First-principles data

HISS gives Sn_Zn near the a-Al$_2$O$_3$/a-InGaZn$_4$O$_7$ interface (1.4 Å into the amorphous InGaZn4O7 from interface 2, at a site bonded to 4 O) (remark: one site in one model; a metastable level in HSE06; the same calculation in HSE06 missed its lab check) a thermodynamic transition level ε(+1/0) relative to the valence band maximum of amorphous InGaZn$_4$O$_7$ of 2.26 eV.